First-principles data

With r2SCAN with semicore states, we obtain for an In atom (bonded to 5 O at 1.99 to 2.41 Å) in low-density a-InGaZnO₄ (ρ = 4.75 g/cm³) (defect-free, melt-quenched sample 2) (remark: such values missed their lab check, which had only other elements; a learned potential made the glass) a quadrupole coupling C_Q of ¹¹⁵In of -346 MHz.